Computed values

According to PBEsol ΔSCF on r2SCAN+rVV10 geometries, a C atom (in C9H24HfN3; bonded to 3 H and N; one of 3 alike) of the adsorbed product of the step Si-H* + Hf(NEtMe)4 → Si-Hf(NEtMe)3* + HNEtMe on H-terminated Si(100)-(2×1) (one H per dimer atom) (adsorbed at a surface density of 0.85 × 10¹⁴ per cm²) (remark: not checked against measurements; the product may have lower forms) has a C 1s CLS referenced to C bonded to 3 H and N in free Hf(NMeEt)4, average of 4 like atoms of -0.47 eV.

According to rev-vdW-DF2, adsorbed atomic I on Al-terminated NiAl(100) (remark: this method missed its lab check) has an E_ads (negative if bound) of -3.34 eV and a formation energy w.r.t. HI(g) + H2(g) of -2.22 eV.

At the HSE06 hybrid DFT level, a Ru atom occupying a Zr lattice site in monoclinic zirconium oxide in P21/c (charge +2, spin 1, about C1 symmetry, nucleus: O with 1 Ru at 2.03 Å and 3 Zr at 2.23 to 2.40 Å, 2.03 Å from the atom with the most spin) (remark: the ground state is unsure) shows a local p-channel spin population (PAW-sphere projection) of 0.058 electrons.

At the HSE06 hybrid DFT level, Pd adatom on freestanding monolayer 1T-SnSe2 (remark: the adatom has sunk in, nearly as a split interstitial; such values missed their lab check) shows a charge-state transition level (+/0) referenced to the VBM of 0.45 eV, a donor ionization energy (+/0) of 1.07 eV and a position of the +1/0 defect transition level relative to E_vac of -6.12 eV.

According to HSE06-D3//r2SCAN+rVV10, adsorption system of ClF3 on hydroxylated In2O3(111) (bixbyite), 3.4 bridging OH nm^-2 (coverage 0.56 × 10¹⁴ cm⁻², molecular state) (remark: not checked against measurements; partly dissociated, with a bond stretched by over 18%; at best metastable, as a reacted form is lower in r2SCAN+rVV10) has an adsorption energy E_ads (negative = exothermic) of -1.62 eV.

According to optB88-vdW//rev-vdW-DF2, the elementary step Ru(acac)2(CO)2(ads) → Ru(acac)(CO)2(ads) + acac(ads) on NH-precovered Ru(10-15) (5.9 NH/nm²) (1.69 nm² cell, acac: acetylacetonate) (remark: the same calculation in rev-vdW-DF2 missed its lab check on clean surfaces' barriers; the layer rearranges into a higher form than its reference, and a lower one may exist; the search may have missed a lower arrangement of the layer; DFT didn't follow the whole path) has a forward activation barrier from the adsorbed reactant of 1.57 eV and a TS energy vs. gas-phase reactant of -0.81 eV.

At the HSE06 hybrid DFT level, the complex formed by a N atom occupying an O lattice site and a Mg atom occupying an Al lattice site in corundum (aluminium oxide) (most favourable atomic arrangement for each defect charge) (remark: the supercell may bias an open shell's anisotropy; not checked against measurements) shows a Fermi level above EV at which the stable charge state changes between +1 and 0, for a hydrostatic volume change of -1.5% of 1.588 eV, a Fermi level above EV at which the stable charge state changes between +1 and 0, for a hydrostatic volume change of +1.5% of 1.648 eV, a defect level E(+1/0) − Ev, (001) biaxial strain of -2% of 1.378 eV, a defect level E(+1/0) − Ev, (001) biaxial strain of +2% of 1.643 eV, a thermodynamic transition level (+1/0) relative to the valence band maximum, uniaxial stress along [100] giving -1% strain, energetically preferred orientation of 1.586 eV and a thermodynamic transition level (+1/0) relative to the valence band maximum, uniaxial stress along [100] giving +1% strain, energetically preferred orientation of 1.637 eV.

According to HSE06 hybrid DFT, the complex formed by a N-site vacancy and a Li atom occupying an Al lattice site in wurtzite aluminium nitride (charge 0, spin 1/2, about Cs symmetry, nucleus: N with 4 Al at 1.85 to 1.91 Å, 1.85 Å from the atom with the most spin, mean of 2 alike, the lower in isotropic coupling's size of 2 such) has a local p-channel spin population (PAW-sphere projection) of 0.018 electrons.

At the r2SCAN meta-GGA level, an In atom (bonded to 5 O and 1 H; to 5 O without the defect; 1.94 Å from the defect) at an O vacancy holding one H (charge +1; as H on metal; the missing O was bonded to 2 In and 2 Zn; nearest metals Zn at 1.9 Å, In at 2.0 Å, Zn at 2.3 Å, In at 2.4 Å and Zn at 3.3 Å) in amorphous In-Zn oxide (In:Zn = 1:2) (remark: not checked against measurements; a learned potential made the glass; without the cell's charged background, about 0.2 eV higher per unit of positive charge; with the core hole its sign may differ) shows an initial-state ΔBE(In 1s) vs. the In mean in the defect-free film of 0.21 eV and an initial-state In 1s core-level shift (CLS) from the same atom's binding energy in the pristine structure of 0.28 eV.

At the r2SCAN+rVV10 level, the reaction O-H* + O-Ti(OtBu)3* → (O)2Ti(OtBu)2* + tBuOH (later ligand exchange; following O-H* + Ti(OtBu)4 → O-Ti(OtBu)3* + tBuOH; the grafted Ti is bonded to one O and one OH of the surface) on anatase TiO2(001) with a terminal hydroxyl coverage of 4.7 OH/nm² (1.28 nm² slab cell) shows a TS distance between the H and O atoms that become bonded of 1.20 Å, a R(O-H) in the transition-state geometry, bond broken of 1.21 Å, a R(Ti-O) in the transition-state geometry, bond broken of 1.98 Å and a minimum possible magnitude of the imaginary frequency at the saddle point of 482 cm⁻¹.

At the ωB97M-V//r2SCAN+rVV10 level, the ligand transfer Cl* + Zn(C2H5)2 → C2H5* + ZnCl(C2H5), which hands C2H5 to a top Mg atom (originally bonded to 5 Cl) on MgCl2(10-14) slab (lateral cell area of 1.56 nm²) (remark: r2SCAN+rVV10 missed its lab check on barriers; a lower path may exist; the product has a lower form; the saddle may be that of another motion) shows an overall barrier including desorption (largest rise from any state to a later one) of 2.15 eV.

At the r2SCAN meta-GGA level, interstitial Fe in TaN in P-6m2 shows a QTAIM atomic charge q(Fe) of -0.39 e, an atomic magnetic moment of iron of 0 μ_B, a trace of the relaxation volume tensor of 14.0 Å³, a shortest iron-nitrogen distance of 1.86 Å and a shortest iron-tantalum distance of 2.25 Å.